Calculations on a gold-for-cobalt substitution in Co₂ZrSi₂ in I4/mmm, #139 (1/10 substitution) with DFT-HSE06 yield an electronic density of states near the Fermi level (within about 0.4 eV) of 0.320 states/eV per atom.
Calculations on the (112̄0) surface plane of Ir₂Co₃Ag in P3m1, #156 (thickness t = 8.0 Å) with DFT-r2SCAN yield a magnetization M of 1.19 μ_B/atom.
With DFT-PBEsol, we obtain for the (110) surface plane of ScNbO₄ in C2/c, #15 (thickness t = 9.0 Å) a surface formation energy of 0.92 J/m2.
Calculations on an oxygen-for-carbon substitution in Ti₃AlC₂ MAX phase (1/16 substitution) with DFT (LDA) yield an electronic density of states near the Fermi level (within about 0.4 eV) of 0.342 states/eV per atom.
With r2SCAN+rVV10, we obtain for a neutral oxygen monovacancy (site 4 of 4) in CdSn₃O₄ in P2₁/m, #11 (relative to the pure elements, supercell of 32 atoms) a ΔEf of 4.18 eV.
With r2SCAN+D3(BJ), we obtain for a free-standing 2D crystal of HfSnS₄ in Pmc2₁, #26 (1-layer) an energy of cleavage of 0.29 J/m2.
With DFT-HSE06, we obtain for the (112̄0) surface plane of Ti₂InS in R3m, #160 (thickness t = 10.0 Å) an electronic density of states near the Fermi level (within about 0.2 eV) of 0.402 states/eV per atom.
With DFT-r2SCAN, we obtain for a neutral gold-on-zirconium antisite in ZrRuAu₂ in P4/mmm, #123 (relative to the pure elements, supercell of 32 atoms) a ΔEf of 3.21 eV.
Calculations on the (100) surface plane of PtPd₃Ni₄ in I4/mmm, #139 (thickness t = 9.4 Å) with AM05 (remark: doubtful: it includes the strain energy of another functional's geometry) yield a surface formation energy of 2.29 J/m2.
With DFT-r2SCAN, we obtain for a chromium-for-silicon substitution in β-Si₃N₄ in P6₃/m, #176 (1/12 substitution) a lattice constant a of 7.627 angstrom, a cell length c of 2.927 angstrom, an average bond length at the dopant site (4 nearest neighbors) of 1.838 angstrom and a volumetric strain based on volume per atom of 1.762 %.
Calculations on ordered Cd₀.₅Zn₀.₅S₀.₇₅Te₀.₂₅ in R3m, #160 with r2SCAN+SOC (remark: doubtful: it includes the strain energy of another functional's geometry) yield a formation energy from the elements of -0.73 eV/atom.
Calculations on a chlorine-for-sulfur substitution (next to 1 Cu and 3 In) in CuInS₂ in R3m, #160 (1/14 substitution) with DFT-PBEsol yield a computed energy separation between the highest filled and lowest empty states of 0.000 eV.
With SOGGA, we obtain for Heusler FeCo₂Ge an electronic density of states near the Fermi level (within about 0.4 eV) of 1.131 states/eV per atom and a maximum local spin moment of 2.769 Bohr magnetons.
With DFT-PBEsol, we obtain for Hf6VSb2 in P-62m a crystal density of 12.27 g/cm³, an average nearest-neighbor distance ⟨dNN⟩ of 2.808 angstrom, a lattice constant a of 7.636 angstrom, a cell length c of 3.660 angstrom and an average bond length from Hf to its 2 closest atoms of 2.795 angstrom.
Calculations on the (010) surface plane of ordered Ga₀.₅Al₀.₅As₀.₂₅Sb₀.₇₅ in Cm, #8 (thickness t = 4.3 Å) with DFT-HSE06 yield an IP of 5.49 eV.
Calculations on the (101̄0) surface plane of Li₂IrSi₃ in P6₃/mmc, #194 (thickness t = 4.3 Å) with DFT-HSE06 yield an E_vac − EF of 4.18 eV.
Calculations on the (110) surface of TaRu5Si4 in P4/mmm (6.2 Å film) with r2SCAN+D3(BJ)-ATM+SOC yield an E_vac − EF of 4.79 eV.
With DFT-r2SCAN, we obtain for Mo substituting for Nb in Cu3Nb2O8 in P-1 (1 in 4) (remark: not the ground state) a net spin magnetization integrated over the cell of 5 Bohr magnetons and a maximum local spin moment of 0.661 Bohr magnetons.
Calculations on Fe3CoPt4Ni6 in Pm with DFT-PBEsol yield a crystal density of 13.14 g/cm³, an average nearest-neighbor distance ⟨dNN⟩ of 2.497 angstrom, a lattice constant a of 4.525 angstrom, a unit-cell parameter b of 2.622 angstrom, a cell length c of 14.55 angstrom and a β (conventional cell) of 96.05 degrees.
Calculations on the (101) surface of MgMn2Rh3 in P4/mmm (11.4 Å film) with DFT-HSE06 yield a magnetization M of 1.65 μ_B/atom.
Calculations on BaSrPt8B2 in P6/mmm with DFT-HSE06 yield an electronic density of states near the Fermi level (within about 0.4 eV) of 0.345 states/eV per atom.
Calculations on a free-standing 2D crystal of InSiTe₃ in C2/m, #12 (2-layer stack) with DFT (LDA) yield an IP of 5.40 eV.
Calculations on the (100) surface plane of Rb₂PBr₅ in I4mm, #107 (thickness t = 7.7 Å) with WC (remark: doubtful: it includes the strain energy of another functional's geometry) yield a surface formation energy of 0.11 J/m2.
With DFT (LDA), we obtain for a neutral phosphorus monovacancy (site 1 of 2) in ordered Sn₀.₅Ge₀.₅InP₂ in Fmm2, #42 (calculated in a cell of 32 atoms) an electronic density of states near the Fermi level (within about 0.4 eV) of 0.181 states/eV per atom.
Calculations on a niobium-for-germanium substitution in Ga₂GeO₅ in Pnnm, #58 (1/4 substitution) with r2SCAN+rVV10 yield a net spin magnetization integrated over the cell of 0.944 Bohr magnetons.
With DFT-r2SCAN, we obtain for a neutral phosphorus-on-arsenic antisite (site 3 of 3) in ordered InP₀.₂₅As₀.₇₅ in Pm, #6 (relative to the pure elements, supercell of 32 atoms) a ΔEf of 0.04 eV.
Calculations on a free-standing 2D crystal of SiTe in Cmc2₁, #36 (2-layer stack) with HSE06+D3 yield an IP of 4.88 eV.
Calculations on a tellurium-for-arsenic substitution in Co₃AsO₈ in R3̄m, #166 (1/4 substitution) with DFT-PBEsol yield an electronic density of states near the Fermi level (within about 0.4 eV) of 0.700 states/eV per atom, a spin polarisation in the vicinity of the Fermi level of -53.69 %, a net spin magnetization integrated over the cell of 6.996 Bohr magnetons and a maximum local spin moment of 0.488 Bohr magnetons.
Calculations on a neutral copper-on-sulfur antisite in a sheet of Cu₂CrS₄ (calculated in a cell of 28 atoms) with N12-SX (remark: doubtful) yield an electron affinity (EA) of 4.64 eV.
Calculations on a neutral lithium monovacancy (site 2 of 2) in NaLi₂BiBr₆ in R3, #146 (relative to the pure elements, supercell of 40 atoms) with DFT-r2SCAN yield a ΔEf of 4.23 eV.
Calculations on the (001) surface of Pd8InSn2 in Immm (18.2 Å film) with DFT-HSE06 (remark: doubtful: it includes the strain energy of another functional's geometry) yield a surface formation energy of 1.34 J/m2.
With DFT-HSE06, we obtain for PbHgSe₂ in P3m1, #156 a lattice constant a of 4.345 angstrom, a cell length c of 7.370 angstrom, a crystal density of 7.796 g/cm³, an average nearest-neighbor distance ⟨dNN⟩ of 2.729 angstrom and an average bond length from Se to its 3 closest atoms of 2.764 angstrom.